r²SCAN predicts that substitutional N on the O site in amorphous In-Ga-O (In:Ga = 1:1) (charge +1, as N bonded to an O, with O bonded to Ga at 1.84 Å, and N bonded to Ga at 2.00 Å, In at 2.17 Å, In at 2.33 Å) (remark: a learned potential made the glass) has a d_O-N of 1.527 Å, a wavenumber of the highest harmonic normal mode of the defect in a frozen host of 771 cm^-1, a net atomic charge of that O from Bader analysis of -0.87 e and a net atomic charge of that N from Bader analysis of -0.93 e.